Simulation summary

Crystal	Case	Theory	Result
[Si(C2O4)2(OH)2]2− in water	octahedral, singlet, ligand bound by 4 carboxyl O; ligand, in any protonation state: oxalate	ωB97M-V/SMD//B3LYP-D4 with no outer waters	intrinsic atomic orbital partial charge on silicon 1.84 e; mean intrinsic atomic orbital charge per oxalate ligand -1.37 e; average IAO charge per hydroxide ligand -0.55 e; charge of the most positive hydrogen atom in the intrinsic atomic orbital basis 0.396 e
SiF4(OH)⁻ (aq)	trigonal bipyramidal, singlet	ωB97M-V/SMD//B3LYP-D4 with no outer waters	intrinsic atomic orbital partial charge on silicon 2.05 e; ⟨q_IAO⟩ of the F ligands -0.63 e; IAO fragment charge of the hydroxido ligand -0.52 e; charge of the most positive hydrogen atom in the intrinsic atomic orbital basis 0.410 e
[Si(H3SiO4)2(OH)2] (solvent: water)	tetrahedral, singlet, ligand bound by 2 O, protonated at O ×6; ligand, in any protonation state: silicate	ωB97M-V/SMD//B3LYP-D4 with no outer waters	intrinsic atomic orbital partial charge on silicon 1.98 e; average IAO charge per H3SiO4 ligand -0.51 e; average IAO charge per hydroxide ligand -0.48 e; charge of the most positive hydrogen atom in the intrinsic atomic orbital basis 0.431 e
aqueous [Si(OH)3(H2O)2]⁺	trigonal bipyramidal, singlet	ωB97M-V/SMD//B3LYP-D4 with no outer waters	intrinsic atomic orbital partial charge on silicon 1.93 e; average IAO charge per hydroxide ligand -0.48 e; average net charge per water ligand from IAO population analysis 0.26 e; charge of the most positive hydrogen atom in the intrinsic atomic orbital basis 0.464 e
aqueous [SiO(H2SiO4)(OH)2]²⁻	tetrahedral, singlet, ligand bound by 1 O, protonated at O ×2; ligand, in any protonation state: silicate	ωB97M-V/SMD//B3LYP-D4 with no outer waters	intrinsic atomic orbital partial charge on silicon 1.85 e; partial charge of the coordinated H2SiO4 group in the intrinsic atomic orbital basis -1.45 e; IAO charge on the oxo ligand -1.24 e; average IAO charge per hydroxide ligand -0.58 e; charge of the most positive hydrogen atom in the intrinsic atomic orbital basis 0.409 e
[SiO(C2H2O3)(OH)2]2− in water	tetrahedral, singlet, ligand bound by 1 alcohol O; ligand, in any protonation state: glycolate	ωB97M-V/SMD//B3LYP-D4 with no outer waters	intrinsic atomic orbital partial charge on silicon 1.84 e; intrinsic atomic orbital charge on the glycolate ligand -1.47 e; average IAO charge per hydroxide ligand -0.57 e; IAO charge on the oxo ligand -1.24 e; charge of the most positive hydrogen atom in the intrinsic atomic orbital basis 0.408 e
[Si(C4H5O6)(OH)3] (solvent: water)	tetrahedral, singlet, ligand bound by 1 alcohol O, protonated at alcohol O and carboxyl O ×2; ligand, in any protonation state: L-tartrate	ωB97M-V/SMD//B3LYP-D4 with no outer waters	intrinsic atomic orbital partial charge on silicon 1.95 e; intrinsic atomic orbital charge on the L-tartrate ligand -0.49 e; average IAO charge per hydroxide ligand -0.49 e; charge of the most positive hydrogen atom in the intrinsic atomic orbital basis 0.437 e
aqueous [Si(C2H4NO2)(OH)4]⁻	trigonal bipyramidal, singlet, ligand bound by 1 amine N; ligand, in any protonation state: glycinate	ωB97M-V/SMD//B3LYP-D4 with no outer waters	intrinsic atomic orbital partial charge on silicon 1.86 e; intrinsic atomic orbital charge on the glycinate ligand -0.65 e; average IAO charge per hydroxide ligand -0.55 e; charge of the most positive hydrogen atom in the intrinsic atomic orbital basis 0.406 e
[SiO2(C6H4NO2)(OH)]2− in water	distorted tetrahedral, singlet, ligand bound by 1 ring N; ligand, in any protonation state: picolinate	ωB97M-V/SMD//B3LYP-D4 with no outer waters	intrinsic atomic orbital partial charge on silicon 1.76 e; intrinsic atomic orbital charge on the picolinate ligand -0.66 e; average oxo ligand charge (IAO) -1.25 e; IAO fragment charge of the hydroxido ligand -0.59 e; charge of the most positive hydrogen atom in the intrinsic atomic orbital basis 0.381 e